First-principles data

With LDA, we obtain for the (110) surface of NiSe (space group P42/mnm) (9.1 Å film) a work function of 5.02 eV. Calculations on a (100)-oriented film of Pt2CoZr (approximately 8 Å in thickness, {110}-oriented with respect to the parent tetragonal axes) with LDA yield a work function of 4.26 eV. With PBEsol, we obtain for Nb2Ta (010) (space group Cmmm) (20.8 Å thick layer) a work function of 4.71 eV. Calculations on ZrYN2 (110) (space group P4/mmm) (7.0 Å thick layer) with WC yield a work function of 1.76 eV. With r²SCAN, we obtain for Fe2CsSe3 (110) (space group Cmcm) (14.8 Å thick layer) (remark: doubtful) a work function of 3.66 eV. Calculations on Ga2PdHf (100) (space group Pnma) (13.0 Å thick layer) with PBEsol yield a work function of 4.37 eV. Calculations on Cd2Cu9Ca (100) (space group P4/mbm) (12.4 Å thick layer) with HSE06 yield a work function of 4.25 eV. Calculations on a (001) film of ZrGe3 (about 10 Å thick, with Hf for the outermost Zr) with LDA yield a work function of 4.45 eV. Calculations on a (100) film of CrRh8 (about 8 Å thick ({110} on the underlying cubic axes), with Co for the outermost Rh) with LDA (remark: doubtful) yield a work function of 4.48 eV. Calculations on TiHfN (11-20) (space group P3m1) (9.3 Å thick layer) with HSE06 yield a work function of 3.10 eV. Calculations on AlZn2Ca4 (0001) (space group R-3m) (8.4 Å thick layer) with rMS-RPBEl yield a work function of 2.41 eV. Calculations on HfMgN2 (10-10) (space group R-3m) (5.5 Å thick layer) with LDA yield a work function of 4.21 eV. With r²SCAN, we obtain for a (010)-oriented film of SnAg5Au6 (~9 Å thick ({11-20} of the parent hexagonal lattice), outermost Ag replaced by Pd) a work function of 4.87 eV. With r²SCAN, we obtain for NbSr2O4 (100) (space group I4/mmm) (4.0 Å thick layer) a work function of 2.36 eV. With HSE06, we obtain for the (11-20) surface of BaZn (space group P63/mmc) (11.5 Å film) a work function of 2.58 eV. With PBEsol+SOC, we obtain for PbHgEu (10-10) (space group P6_3mc) (4.3 Å thick layer) a work function of 3.79 eV. Calculations on a (110) film of NbVMn2 (about 10 Å thick, with Fe for the outermost Mn) with PBEsol yield a work function of 4.54 eV. Calculations on Sc2SbTe (11-20) (space group R3m) (8.1 Å thick layer) with rev-vdW-DF2 yield a work function of 4.05 eV. Calculations on Au6RhZr2 (010) (space group C2/m) (7.7 Å thick layer) with r²SCAN yield a work function of 4.50 eV. With r²SCAN, we obtain for InAgAu2Sb (11-20) (space group P3m1) (8.6 Å thick layer) (remark: doubtful) a work function of 4.48 eV. Calculations on Mo5Ta3 (100) (space group I4mm) (6.7 Å thick layer) with r²SCAN yield a work function of 4.68 eV. With r2SCAN+SOC, we obtain for RhIr (010) (space group Pmmn) (11.4 Å thick layer) a work function of 5.36 eV. Calculations on ordered Zr0.5Ti0.5B2 (11-20) (space group P6/mmm) (4.6 Å thick layer) with HSE06 yield a work function of 4.23 eV. With r²SCAN, we obtain for Ru2HfGe (110) (space group Fm-3m) (6.6 Å thick layer) a work function of 4.23 eV.